First-principles data

crystal, symmetry, system, theory, remark, result
the gas-phase reaction SiCl(CH3)3 + Si(NH2)4 → Si(CH3)3(NH2) + SiCl(NH2)3, -, second reactant: a molecular model of an amino group; surface modeled: silicon nitride, transition-state theory with Eckart tunneling on PW6B95-D3(BJ)//ωB97X-D3(BJ), not checked against measurements, log10 k_HPL at 100 °C (k in cm³/molecule/s) -25.7; log10 k_HPL at 200 °C (k in cm³/molecule/s) -23.6; log10 k_HPL at 300 °C (k in cm³/molecule/s) -22.2; log10 k_HPL at 400 °C (k in cm³/molecule/s) -21.2
O at the Σ11 (113) symmetric tilt boundary about [1-10] in fcc Ir, -, "substitutional solute on the Ir site, 2.72 atoms nm⁻²", r²SCAN + Landauer transport, this method missed its lab check on pure metals' clean boundaries, Δγ_GB (specific resistance change from the clean GB) 0.181 fΩ m²; area-normalized resistance 0.468 fΩ m²; R̄ 48.8 %; Landauer–Büttiker conductance per unit area 1.043 ×10¹⁵ S/m²
wurtzite ZnO doped with 25% Ca on the cation sites, -, "(0001) film, 0% biaxial strain, one Zn36Ca12O48 SQS", DFT-PBEsol, not checked against measurements, "open-circuit LA velocity along c, v_L^D 5.81 km/s"
a-HfO2, -, "reaction Hf-O + HF → Hf-F + H-O of one molecule with one Hf-O bond, attack at the Hf of one HfO7 unit, on a typical 2.25 Å bond whose leaving O is shared by 4 Hf at 94°, 102° and 125° to it", r²SCAN+rVV10, a learned potential made the glass; other bonds change too; the molecule splits at another bond first, ZPE correction to the reaction energy (from the gas-phase molecule and pristine glass) 0.09 eV
amorphous oxide with a metal composition of In:Ga:Zn = 3:1:2, -, "O atom (bonded to 3 In; 2.78 Å from the defect) at an O vacancy (charge 0; the missing O was bonded to 2 In and 1 Ga; nearest metals In at 1.7 Å, In at 1.9 Å, Ga at 2.3 Å, In at 3.3 Å and In at 3.7 Å)", DFT-r2SCAN, not checked against measurements; a learned potential made the glass; it may ionize in a larger cell; with the core hole its sign may differ, initial-state O 1s binding energy relative to the average for oxygen in the defect-free film -0.59 eV; initial-state ΔBE(O 1s) vs. the same atom without the defect -0.15 eV
α-cristobalite SiO2(101) slab with single (Q3) silanols at a coverage of 4.9 nm⁻², -, "C atom (in C6H19HfN4; bonded to 3 H and N; one of 2 alike) of the adsorbed product of the step O-Hf(NEtMe)3* + N2H4 → O-Hf(NEtMe)2(NHNH2)* + HNEtMe (earlier: Hf(NEtMe)4 binds at O-H and loses NEtMe as HNEtMe), surface coverage 0.61 nm⁻²", r²SCAN ΔSCF on r²SCAN+rVV10 geometries, not checked against measurements; the product may have lower forms, "C 1s core-level shift relative to C bonded to 3 H and one N in gas-phase Hf(NEtMe)4 0.14 eV; initial-state component of the C 1s XPS chemical shift relative to carbon bonded to 3 H and N in gaseous tetrakis(ethylmethylamido)hafnium 0.53 eV; C 1s BE shift due to core-hole screening, relative to C coordinated by 3 H and N in gas-phase TEMAH -0.39 eV"
single In adatom on a free-standing h-BN monolayer containing a divacancy, -, -, RPBE on r²SCAN+rVV10 geometries, not checked against measurements; leaving the opening costs more, out-of-plane migration barrier through the layer from the landing site 0.66 eV
added oxygen atom in amorphous Ir45Ta55, -, "averaged over cells, excluding ZPE", DFT-r2SCAN, not checked against measurements; for H in metallic glasses such barriers are mostly above the measured ones; a learned potential made the glass, E_a per atom for permeation from triplet O2(g) -1.51 eV
"Al- and Ta-codoped o-ZrO2 (Pca2₁), Al at 6.25% and Ta at 6.25% of the cation sublattice", -, "zero pressure, one Zr28Al2Ta2O64 SQS", DFT (LDA), not checked against measurements, bulk modulus K (VRH) 213 GPa; shear modulus (Voigt–Reuss–Hill average) 103 GPa
gaseous WO2, -, 10 Pa in N2 carrier gas at 100 Pa, unimolecular rate theory on CCSD(T)//PBE0-D3(BJ), the same calculation in ωB97M-V missed its lab check on main-group rates; spin-orbit coupling is treated only roughly; a ground state's spin is unsure, log10 of the upper-bound overall first-order rate of one-step unimolecular decomposition in s⁻¹ at 100 °C -81.8; log10 of the upper-bound overall first-order rate of one-step unimolecular decomposition in s⁻¹ at 200 °C -62.5; log10 of the upper-bound overall first-order rate of one-step unimolecular decomposition in s⁻¹ at 300 °C -49.9; log10 of the upper-bound overall first-order rate of one-step unimolecular decomposition in s⁻¹ at 400 °C -41.1
otherwise hydrogen-terminated silicon (001)-(2×1) with one gallium atom in the nearest equivalent top site not bonded to the reaction site, -, "reaction Cl* + H* → HCl(g) (recombinative desorption) at the two atoms of one dimer (Si-Cl and Si-H), no Ga–H bond, A = 2.36 nm²", transition-state theory on rev-vdW-DF2//r²SCAN+rVV10, r2SCAN+rVV10 missed its lab check on barriers; the products lie above the transition state; the saddle may be that of another motion, "log k (base 10, s⁻¹), 400 °C -4.2; log k (base 10, s⁻¹), 600 °C 0.2; log k (base 10, s⁻¹), 800 °C 3.0; log k (base 10, s⁻¹), 1000 °C 4.9"
the reaction NbCl5* + SiCl3* → NbCl4* + SiCl4* on Si-terminated NbSi2(10-12), -, -, rev-vdW-DF2, this method puts whole depositions too far uphill, reaction energy at infinite separation of the adsorbed species 0.53 eV
"native cobalt oxide, modelled as wurtzite CoO(0001) with 5.7 bridging OH/nm²", -, "full inhibitor layer of butylphosphonic acid (bound by BuPO3H2 → PC4H10O3* + H*), supercell area 1.40 nm², surface density 2.8 molecules per nm²", HSE06-D3(BJ)//r²SCAN+rVV10, r2SCAN+rVV10 missed its lab check on layers' densities and losses; some protons have moved; the layer with a gap isn't in its best packing, reaction energy of re-inserting the least stable molecule into the layer -2.75 eV
Y3Ir, Pnma, "r2SCAN-relaxed structure, c < a < b", DFT-r2SCAN, -, "specific Sharvin conductance, (001) plane 0.247 ×10¹⁵ S/m²; specific Sharvin conductance, (100) plane 0.227 ×10¹⁵ S/m²; specific Sharvin conductance, (010) plane 0.227 ×10¹⁵ S/m²; specific Sharvin conductance, (110) plane 0.224 ×10¹⁵ S/m²; specific Sharvin conductance, (101) plane 0.234 ×10¹⁵ S/m²; specific Sharvin conductance, (011) plane 0.243 ×10¹⁵ S/m²"
C on Si's site near the interface of SiO2 on the polar faces of 4H-SiC, -, "1.4 Å into the 4H-SiC from interface 2, the C face, (000-1), of 4H-SiC against SiO2, at a site bonded to 4 C", DFT-r2SCAN, one site in one model; includes a wider rearrangement of the stack; the same calculation in HSE06 missed its lab check, "ε(+2/0) − E_VBM, 4H-SiC 0.19 eV"
gas-phase reaction GeCl3(OiPr) → GeCl2(OiPr) + Cl, -, -, a collision-limit estimate on r²SCAN-D4//PBE0-D3(BJ), not checked against measurements, log10 of the upper limit to the high-pressure-limit rate constant (s⁻¹) at 200 °C -23.0; log10 of the upper limit to the high-pressure-limit rate constant (s⁻¹) at 300 °C -15.9; log10 of the upper limit to the high-pressure-limit rate constant (s⁻¹) at 400 °C -11.0
non-crystalline Si3N4 with 4.3 surface NH2 and 4.3 surface NH per square nanometer, -, "MoCl5 adsorbed on a full inhibitor layer of acetic acid (bound by AcOH + NH2* → C2H3O2* + NH3; 4.3 per nm²), less one molecule per cell,, supercell area 1.16 nm², p_gas = 10 Pa", transition-state theory on rev-vdW-DF2//r²SCAN+rVV10, not checked against measurements; one patch of a glass that a learned potential made; the slab has a lower form; with estimated vibrations, "log10 θ_mol,eq (fractional, non-reactive) at 400 °C -6.8"
clean m-ZrO2(-111), -, "O atom (bonded to H and C, and to Zr of the surface) of intact adsorbed acetic acid, surface coverage 0.75 nm⁻²", r²SCAN ΔSCF on r²SCAN+rVV10 geometries, "not checked against measurements; at best metastable, as a reacted form is lower", ΔBE(O 1s) vs. O bonded to H and C in AcOH(g) -1.74 eV; initial-state part of the O 1s shift (relative to O bonded to H and C in gaseous AcOH) 0.27 eV; final-state (screening) part of the O 1s shift (relative to O bonded to H and C in gaseous AcOH) -2.01 eV
single O dopant replacing a host atom 2.2 Å under the Ta(110) surface, -, O moves off-site on relaxation, rev-vdW-DF2, -, h_O above the clean-surface top atomic plane -3.35 Å; O offset from the lattice site 1.50 Å; O–Ta NN distance 2.11 Å; O Bader charge -1.30 e; largest atomic displacement in the host lattice 0.31 Å
NiAl, Pm-3m, "slip by 1/2[1-11] on (110), under 2% tensile biaxial strain in the plane", DFT-r2SCAN, -, Burgers vector magnitude of the slip 2.530 Å
(10-15)[1-210] STGB in hcp Ru, -, -, DFT-r2SCAN, not checked against measurements, W_sep (work of separation) 4.60 J m-2
"ZrO2 in the polar orthorhombic Pca2_1 structure with La replacing 3.12% and Gd replacing 3.12% of the cations, charge-balanced by vacancies on 1.56% of the O sites", -, "unstressed, one Zr30LaGdO63 special quasi-random structure, single-domain, long axis labelled 1, positive 3 along the polarization relative to the fluorite parent phase", DFT-HSE06, not checked against measurements, elastic stiffness C44 83 GPa; elastic stiffness C55 73 GPa; elastic stiffness C66 107 GPa
adsorbate-free Mo (110) facet, -, "surface Mo atom (bonded to 10 Mo, and to O of the adsorbate; level with the adsorbate-free surface's top heavy atom; one of 2 alike) beside intact adsorbed hexafluoroacetylacetone (enol), surface coverage 0.89 nm⁻²", PBEsol ΔSCF on r²SCAN+rVV10 geometries, "its lab check passed, but had no case like this", "Mo 3d5/2 binding energy (referenced to the Fermi level, calibrated to one measured line) 227.73 eV; ΔE_B(Mo 3d5/2) relative to the substrate line -0.17 eV"
isolated neutral He–Xe diatomic system, -, lowest-energy spin-unrestricted solution found, scalar-relativistic r²SCAN, -, ⟨S**2⟩ at r = 1.4 Å 0.00; ⟨S**2⟩ at r = 1.5 Å 0.00; ⟨S**2⟩ at r = 1.6 Å 0.00; ⟨S**2⟩ at r = 1.8 Å 0.00; ⟨S**2⟩ at r = 2 Å 0.00; ⟨S**2⟩ at r = 2.2 Å 0.00